Computed values

1. Ba$_2$LaNbO$_6$ [R$\bar{3}$, no. 148], -0.8% (0001) biaxial strain: PBEsol (remark: without LO-TO splitting) top zone-centre optical mode 763 1/cm
2. tetragonal Heusler FeRh$_2$Sb: PBEsol (remark: without LO-TO splitting) top zone-centre optical mode 218 1/cm
3. AgAl$_4$ [R$\bar{3}$m, no. 166], -1% [11$\bar{2}$0] uniaxial strain: HSE06 (remark: without LO-TO splitting) top zone-centre optical mode 329 1/cm
4. Li$_2$NaNbSe$_4$ [I$\bar{4}$2m, no. 121]: r2SCAN (remark: doubtful: it relaxed to a cell whose proportions differ from the given one's by over 8%; without LO-TO splitting) top zone-centre optical mode 349 1/cm